Task: estimate the LDA on r2SCAN+rVV10 geometries result for an unsupported 6-cation-layer HfO₂ (1̄11) slab cleaved from the monoclinic P21/c phase (no surface passivation, La incorporated on Hf sites of the uppermost cation layer, 2 per 44 Å² cell along with 1 oxygen vacancy) (remark: the same calculation in r2SCAN+rVV10 missed its lab check).
Answer: segregation energy relative to the film center (negative if favorable) -1.558 eV per La